Simulation summary

* cobalt disilicide (Fm-3m), cobalt self-interstitial: r²SCAN + dilute-defect thermodynamics (remark: not checked against measurements) effective formation energy at low temperature (stoichiometric crystal) 0.56 eV
* transition state for N diffusion into Si-terminated NiSi2(111), between the most favorable site in the first 2.58 Å below the surface and the most favorable one 2.58–5.16 Å down, 2.0 N atoms/nm²: rev-vdW-DF2 height of N above the clean surface's top atoms -1.99 Å, distance from N to the nearest Si 1.73 Å, distance from N to the nearest Ni 2.10 Å, Bader charge of N -2.02 e
* B1-phase GaN with Si occupying 18.8% of the cation sites and 6.25% of the cation sites vacant for charge compensation, fully relaxed, single Ga36Si9N48 SQS: r²SCAN+rVV10 (remark: this method missed its lab check) energy relative to the wurtzite phase 739.3 meV per formula unit
* amorphous In-Zn oxide (In:Zn = 1:3), In atom (neighbours O at 2.12, 2.12, 2.16, 2.25, 2.36 and 2.41 Å; nearest metal In at 3.33 Å; 2.87 Å from the defect) at interstitial H (charge 0; as H on metal; nearest metals Zn at 1.7 Å, Zn at 1.8 Å, Zn at 2.8 Å, Zn at 2.9 Å and In at 2.9 Å): DFT (r2SCAN) (remark: a learned potential made the glass; the structure isn't a minimum in HSE06; this method's Ga and In couplings were 30 to 70% too small in two measured radicals; the isotropic part lacks core polarization; this form is never the stable one in HSE06) isotropic ¹¹⁵In hyperfine coupling -31.4 MHz, principal ¹¹⁵In hyperfine value (smallest in size) -30.4 MHz, principal ¹¹⁵In hyperfine value (middle in size) -31.3 MHz, principal ¹¹⁵In hyperfine value (largest in size) -32.3 MHz